1. MoAlGe in P3212: the RPA on a reaction (on r2SCAN's orbitals, with some energies from r2SCAN) (remark: with the correction of another form of a product) energy given off on taking up solid S by the RPA 1.87 eV per S atom